crystal; space group; method; remark; result
orthorhombic ScPtBe; Cmcm, #63; r²SCAN; -; ρph(300 K) along the most conductive axis 13.51 micro-ohm cm
TiTaVO6; P42nm; r²SCAN; the magnetic order is undecided; "largest site-resolved magnetic moment 1.47 μB; saturation magnetic polarisation Js 0.24 T; E(lowest non-FM order) − E(FM) -4 meV per magnetic atom"